With PBE, we obtain for TaNbAsP (Pmm2) (SL with (m, n) = (1, 1)) a mean distance from Ta to its 6 nearest neighbours of 2.588 Å.